Q: What does HISS give for the point defect v_{In}[0] (site 2 of 4) in monoclinic In4Ga3P6As [Cm] (42 atoms per supercell) (remark: doubtful)?
A: The total magnetization of the cell is 0.500 Bohr magnetons and the maximum local spin moment is 0.444 Bohr magnetons.

Task: estimate the r²SCAN+rVV10 result for triclinic Ba6Ni2SiO7 [P1] (middle dopant–dopant configuration).
Answer: total magnetization of the cell 6 Bohr magnetons and maximum local spin moment 1.432 Bohr magnetons

Q: What does r²SCAN give for the point defect v_{As}[0] (site 3 of 6) in monoclinic GaAl6As6Sb [Cm] (42 atoms per supercell)?
A: The total magnetization of the cell is 1 Bohr magnetons and the maximum local spin moment is 0.109 Bohr magnetons.

Task: estimate the TPSS result for the point defect Zn_{Sc} (site 1 of 3) in monoclinic InSc3O6 [Cm] (with 16.7% zinc).
Answer: total magnetization of the cell 1 Bohr magnetons and maximum local spin moment 0.198 Bohr magnetons

Q: What does PBEsol give for the point defect v_{Zn}[0] in monoclinic K2ZnTe2 [C2/c] (30 atoms per supercell) (remark: doubtful: the moment doesn't fit the electron count, so bands are partly filled on this k-mesh)?
A: The total magnetization of the cell is 1.777 Bohr magnetons and the maximum local spin moment is 0.231 Bohr magnetons.

Q: What does GAM give for the point defect Li_{i}[0] in orthorhombic HMnNiO3 [Cmc2_1] (24 atoms per supercell) (remark: doubtful)?
A: The total magnetization of the cell is 0.046 Bohr magnetons and the maximum local spin moment is 4.007 Bohr magnetons.

Task: estimate the r²SCAN result for the point defect Pd_{Ag} in trigonal AuAgF6 [P312] (1 out of 6).
Answer: total magnetization of the cell 3 Bohr magnetons and maximum local spin moment 0.443 Bohr magnetons

Task: estimate the r²SCAN result for the point defect Y_{Ta} in wolframite InTaO4 (1 out of 4).
Answer: total magnetization of the cell 2 Bohr magnetons and maximum local spin moment 0.597 Bohr magnetons

Q: What does GAM give for Pd substituting for Ni in Ca2NiN2 [I4/mmm] (1 in 6) (remark: doubtful: a missing or small moment may come from starting with too little spin, or none)?
A: The total magnetization of the cell is 1.904 Bohr magnetons.

Q: What does r²SCAN give for the point defect O_{Cl} in cubic perovskite TlMnCl3 (1 out of 18)?
A: The total magnetization of the cell is 1 Bohr magnetons and the maximum local spin moment is 4.454 Bohr magnetons.

Q: What does EV93 give for the point defect Cr_{V} in orthorhombic Mg3VO4 [Cmmm] (1 out of 4)?
A: The total magnetization of the cell is 1 Bohr magnetons and the maximum local spin moment is 3.539 Bohr magnetons.

Task: estimate the r²SCAN+D3(BJ)-ATM result for the point defect Si_{Te} in zinc-blende ZnTe (1 out of 16) (remark: doubtful: the moment doesn't fit the electron count, so bands are partly filled on this k-mesh).
Answer: total magnetization of the cell 0.889 Bohr magnetons and maximum local spin moment 0.171 Bohr magnetons